Simulation summary

| Compound | Space group | Functional | Calculated electronic band gap [eV] |
|---|---|---|---|
| NaRuBiSbO6 | R3 | PBEsol | 0.0 |